First-principles data

clean Ru(0001) surface, reaction [C2H3O2]* + MoO2Cl2 → Cl* + [C2H3O2]MoO2Cl* at a full inhibitor layer of acetic acid (bound by AcOH → C2H3O2* + ½ H2; 7.6 per nm²), 1.57 nm² cell by r²SCAN+rVV10 (remark: an unconfirmed saddle) → Bader charge of the reacting Ru atom at the transition state 0.25 e, Bader charge of the reacting O atom at the transition state -1.19 e, Bader charge of the reacting Mo atom at the transition state 2.44 e, Bader charge of the reacting Cl atom at the transition state -0.54 e